Computed values

According to PBEsol, ilmenite-type CuVO3 (R-3) (+4.5% uniaxial strain along [0001], other dimensions held) has an energy relative to the unstrained structure of 10.90 meV atom⁻¹ and a σ (uniaxial, tension positive) of 8.505 GPa.
According to MACE-MPA-0 (machine-learned potential), Ni3In2Se2 (R-3m, rhombohedral) (biaxially strained by +1% in the (0001) plane) has an energy relative to the unstrained structure of 1.185 meV atom⁻¹ and a mean in-plane stress (negative in compression) of 1.050 GPa.
At the LDA level, GaAlPAs (Pmm2) (-1% biaxial strain in the (001) plane) shows an energy relative to the unstrained structure of 1.705 meV atom⁻¹ and a mean in-plane stress (negative in compression) of -1.302 GPa.
According to MEAM (force field), L12 VCo3 (biaxially strained by +2.4% in the (001) plane) has an energy relative to the unstrained structure of 9.173 meV atom⁻¹ and a mean in-plane stress (negative in compression) of 5.307 GPa.
At the LDA level, InBiSe2 (R3m) (+1% uniaxial strain along [1-100]) shows an energy relative to the unstrained structure of 0.366 meV atom⁻¹ and a σ (uniaxial, tension positive) of 0.434 GPa.
According to SevenNet-l3i5 (machine-learned potential), GeSi8C (R3m, rhombohedral) (-1.5% strain applied along the [11-20] axis) has an energy relative to the unstrained structure of 1.288 meV atom⁻¹ and a σ (uniaxial, tension positive) of -1.446 GPa.
At the r2SCAN level, Ga5Al2As5Sb2 (R3m, rhombohedral) (+1.5% strain applied along the [0001] axis) shows an energy relative to the unstrained structure of 2.109 meV atom⁻¹ and a σ (uniaxial, tension positive) of 1.875 GPa.
According to r2SCAN+D3(BJ)-ATM, Ce2O2Cl5 (Cmmm, orthorhombic) (biaxially strained by -1.5% in the (010) plane) has an energy relative to the unstrained structure of 5.219 meV atom⁻¹ and a mean in-plane stress (negative in compression) of -2.327 GPa.
According to Tersoff (force field), wurtzite BeO (P63mc) (+1.8% shear strain between [11-20] and [1-100]) has an energy relative to the unstrained structure of 1.376 meV atom⁻¹ and a shear stress of 3.371 GPa.
According to r2SCAN, SrV10O15 (Cmce, orthorhombic) (+2% strain applied along the [010] axis) has an energy relative to the unstrained structure of -47.34 meV atom⁻¹.
At the PBEsol level, Fe7Al (I4/mmm, tetragonal) (biaxially strained by +1.2% in the (001) plane) shows an energy relative to the unstrained structure of 2.196 meV atom⁻¹ and a mean in-plane stress (negative in compression) of 2.353 GPa.
At the PET-OMat-S+D3(BJ) (machine-learned potential) level, AgF2H (R-3m, rhombohedral) (biaxially strained by +1% in the (0001) plane) shows an energy relative to the unstrained structure of 0.273 meV atom⁻¹ and a mean in-plane stress (negative in compression) of 0.288 GPa.
According to rev-vdW-DF2, WTiS2Se2 (P-6m2, hexagonal) (biaxially strained by -1.2% in the (0001) plane) has an energy relative to the unstrained structure of 3.999 meV atom⁻¹ and a mean in-plane stress (negative in compression) of -2.658 GPa.
According to r2SCAN, B2 IrAl (Pm-3m, cubic) (under uniaxial strain of +3% in the [110] direction, other dimensions fixed) has an energy relative to the unstrained structure of 15.40 meV atom⁻¹ and a σ (uniaxial, tension positive) of 11.65 GPa.
At the r2SCAN level, Li3N (trilithium nitride) (P6/mmm, hexagonal) (biaxially strained by +2% in the (0001) plane) shows an energy relative to the unstrained structure of 4.129 meV atom⁻¹ and a mean in-plane stress (negative in compression) of 2.922 GPa.
According to MACE-MPA-0 (machine-learned potential), Ta4AlW5 (P4/mmm, tetragonal) (biaxially strained by +2.4% in the (100) plane) has an energy relative to the unstrained structure of 22.89 meV atom⁻¹ and a mean in-plane stress (negative in compression) of 8.788 GPa.
According to PET-OMat-S (machine-learned potential), Ti2GaN MAX phase (under uniaxial strain of +2.25% in the [0001] direction, other dimensions fixed) has an energy relative to the unstrained structure of 5.366 meV atom⁻¹ and a σ (uniaxial, tension positive) of 5.597 GPa.
At the MACE-MPA-0 (machine-learned potential) level, NaLiV2Se3S (C2/m) (+3% biaxial strain in the (001) plane, other dimensions held) shows an energy relative to the unstrained structure of 11.32 meV atom⁻¹ and a mean in-plane stress (negative in compression) of 3.059 GPa.
According to SevenNet-0 (machine-learned potential), Y5Mo2O12 (C2/m, monoclinic) (under uniaxial strain of +3% in the [100] direction, other dimensions fixed) has an energy relative to the unstrained structure of 9.097 meV atom⁻¹ and a σ (uniaxial, tension positive) of 6.897 GPa.
At the HSE06 level, ZnGaF5 (Immm, orthorhombic) (under uniaxial strain of +3% in the [100] direction, other dimensions fixed) (remark: doubtful: two programs disagree under PBEsol) shows an energy relative to the unstrained structure of 6.451 meV atom⁻¹.
According to PET-OMAD-S (machine-learned potential), lonsdaleite elemental silicon (+2.25% [11-20]/[0001] shear strain) has an energy relative to the unstrained structure of 1.321 meV atom⁻¹ and a shear stress of 0.944 GPa.
At the r2SCAN level, Ga4P2AsSb (P3m1) (+3% biaxial strain in the (0001) plane) shows an energy relative to the unstrained structure of 19.80 meV atom⁻¹ and a mean in-plane stress (negative in compression) of 4.488 GPa.
According to PET-OMAD-S (machine-learned potential), Pb5SnS3Te3 (P3m1) (+2.4% uniaxial strain along [0001]) has an energy relative to the unstrained structure of 1.486 meV atom⁻¹ and a σ (uniaxial, tension positive) of 0.763 GPa.
According to EAM (force field), TiWAl6 (C2/m, monoclinic) (-0.5% strain applied along the [100] axis) (remark: doubtful: it relaxed to a cell whose proportions differ from the given one's by over 8%) has an energy relative to the unstrained structure of 0.079 meV atom⁻¹ and a σ (uniaxial, tension positive) of -0.317 GPa.
At the PBEsol level, Ba2SrAl2SnO9 (P-3m1, trigonal) (biaxially strained by +1.5% in the (0001) plane) shows an energy relative to the unstrained structure of 4.564 meV atom⁻¹ and a mean in-plane stress (negative in compression) of 4.253 GPa.
At the r2SCAN+D3(BJ) level, HfZrSe10 (Amm2, orthorhombic) ((001)-plane biaxial strain: -3.6%, cell clamped out of plane) shows an energy relative to the unstrained structure of 29.71 meV atom⁻¹ and a mean in-plane stress (negative in compression) of -5.473 GPa.
At the PET-MAD-S 1.6 (machine-learned potential) level, Hf2WAl2Ga (C2/m, monoclinic) (+6.75% [001]/[010] shear strain) shows an energy relative to the unstrained structure of 19.17 meV atom⁻¹ and a shear stress of 5.278 GPa.
According to rVV10, beta-SnSe (Cmcm) (+1.5% biaxial strain in the (001) plane) has an energy relative to the unstrained structure of 2.191 meV atom⁻¹ and a mean in-plane stress (negative in compression) of 0.808 GPa.
At the r2SCAN level, Ca3SiO (Imma, orthorhombic) ((010)-plane biaxial strain: -4.5%, cell clamped out of plane) shows an energy relative to the unstrained structure of 51.67 meV atom⁻¹ and a mean in-plane stress (negative in compression) of -9.685 GPa.
At the PBEsol level, Ag5F4I (I4/m, tetragonal) (biaxially strained by +0.75% in the (001) plane) shows an energy relative to the unstrained structure of 0.652 meV atom⁻¹ and a mean in-plane stress (negative in compression) of 0.902 GPa.
At the PBEsol level, antiperovskite Li3SeH (biaxially strained by +0.5% in the (111) plane) shows an energy relative to the unstrained structure of 0.083 meV atom⁻¹ and a mean in-plane stress (negative in compression) of 0.528 GPa.
According to PET-OMat-S (machine-learned potential), Fe2PtNi3 (P4/mmm, tetragonal) (biaxially strained by -0.8% in the (001) plane) has an energy relative to the unstrained structure of 1.097 meV atom⁻¹ and a mean in-plane stress (negative in compression) of -1.860 GPa.